Calculated properties

Calculations on InTiO<sub>3</sub> (No. 162) with r2SCAN with independent particles and G0W0's gap, where absorption reaches 1 per μm (remark: by direct transitions alone, 0.79 eV above the indirect gap) yield a photon energy at which the absorption coefficient reaches 1 μm⁻¹ of 4.50 eV.